adsorbate-free Cu (111) facet, adsorbed atomic I, at a coverage of 1.14/nm² by r2SCAN on r2SCAN+rVV10 geometries -> adsorbate-modified work function 4.74 eV
(2×2)-O/Ru(0001) (0.25 ML, hcp hollow), reacted SiHCl3 (split into Cl2Si (on O and Ru), H (on Ru) and Cl (on Ru)), at a coverage of 0.99/nm² by r2SCAN on r2SCAN+rVV10 geometries (remark: other products may be lower) -> adsorbate-modified work function 5.54 eV
O-covered Ir(111) (0.25 ML, fcc sites, 2×2), reacted AlMeCl2 (split into AlCl2 (on Ir and O) and CH3 (on O)), at a coverage of 0.98/nm² by r2SCAN on r2SCAN+rVV10 geometries (remark: other products may be lower) -> adsorbate-modified work function 5.72 eV
Mo(110)-(2×1)-O (θ = 1/2, 3-fold hollow sites), intact adsorbed HF, at a coverage of 0.89/nm² by r2SCAN on r2SCAN+rVV10 geometries (remark: at best metastable, as a reacted form is lower) -> adsorbate-modified work function 5.07 eV
bare NiSi(010), in the setting Pnma, whose b is the shortest axis, reacted CH2F2 (split into CH2F (on Si) and F (on Si)), coverage 0.89 per nm² by r2SCAN on r2SCAN+rVV10 geometries (remark: the thin slab distorts; the surface is metastable, as it has a lower form; other products may be lower) -> adsorbate-modified work function 5.06 eV
CoSi2(111) (bare, Si-Co-Si termination), reacted SiF4 (split into F3Si (on Co) and F (on Si)), at a coverage of 0.91/nm² by r2SCAN on r2SCAN+rVV10 geometries (remark: other products may be lower) -> adsorbate-modified work function 6.03 eV
clean RuAl(110), intact adsorbed TaF5, at a coverage of 1.00/nm² by r2SCAN on r2SCAN+rVV10 geometries -> adsorbate-modified work function 5.66 eV
bare NiAl(110), intact adsorbed CO2, coverage 1.08 per nm² by r2SCAN on r2SCAN+rVV10 geometries (remark: at best metastable, as a reacted form is lower) -> adsorbate-modified work function 5.17 eV
adsorbate-free Co (0001) facet, intact adsorbed MeCHO, at a coverage of 1.19/nm² by r2SCAN on r2SCAN+rVV10 geometries -> adsorbate-modified work function 4.28 eV
adsorbate-free Rh (111) facet, intact adsorbed benzotriazole, at a coverage of 1.01/nm² by r2SCAN on r2SCAN+rVV10 geometries -> adsorbate-modified work function 3.99 eV
bare W(110), adsorbed product of the step MoCl3* → MoCl2* + Cl* (earlier: MoCl5 dissociates at its bond to Cl, then the fragment gives Cl to the face), coverage 0.88 per nm² by r2SCAN on r2SCAN+rVV10 geometries (remark: one Cl had left the Mo atom beforehand, which the equation doesn't show; the product may have lower forms) -> adsorbate-modified work function 4.16 eV
clean TiN(100), reacted SiCl4 (split into Cl3Si (on Ti) and Cl (on Ti)), at a coverage of 0.86/nm² by r2SCAN on r2SCAN+rVV10 geometries (remark: other products may be lower) -> adsorbate-modified work function 4.42 eV
bare C54-phase TiSi2(001), reacted Ta(NMe2)5 (split into C8H24N4Ta (on Si and Ti) and C2H6N (on Ti)), at a coverage of 0.64/nm² by r2SCAN on r2SCAN+rVV10 geometries (remark: the thin slab distorts; the surface is metastable, as it has a lower form; other products may be lower) -> adsorbate-modified work function 3.09 eV